First-principles data

- BaCuGe3 (space group I4mm), (100) surface, 6.8 Å film: PBEsol+SOC (remark: doubtful) density of states N(E) averaged over approximately EF ± 0.2 eV 0.516 states/eV per atom
- GeAs2Te4 (space group R-3m), Bi substituting for As, 12.5% Bi: optB86b-vdW calculated maximum bandgap in the neighbourhood of the Fermi energy 0.277 eV, calculated E_gap (HOMO-LUMO) 0.277 eV
- RbNbCl6 (space group R-3m), (11-20) surface, 19.2 Å film: hybrid DFT (HSE06) electron affinity 4.97 eV
- Sc4Ir2Zn (space group C2/m, monoclinic): PET-OMat-S (machine-learned potential) cell volume per atom 19.3 Å3/atom
- Co2Pt2Ni5(001) slab (space group C2/m, monoclinic), 10.8 Å film: r2SCAN+rVV10 density of states N(E) averaged over approximately EF ± 0.2 eV 0.957 states/eV per atom, DOS spin polarization near EF -69.11 %, largest local spin magnetic moment μ_spin 2.233 μ_B
- ordered MgPt2Al0.5Ga1.5 (space group Fmm2, orthorhombic): DFT (r2SCAN) density of states N(E) averaged over approximately EF ± 0.4 eV 0.337 states/eV per atom, excess enthalpy over a mechanical mixture of Pmmn MgPt2Ga2 and Pmmn MgPt2Al2 -0.013 meV per atom
- Sc5Rh6Ga(001) slab (space group Immm, orthorhombic), 13.3 Å film: hybrid DFT (HSE06) calculated Eg 0.00 eV
- BaPt2As2 (space group I4/mmm, tetragonal): mBEEF density of states N(E) averaged over approximately EF ± 0.4 eV 0.442 states/eV per atom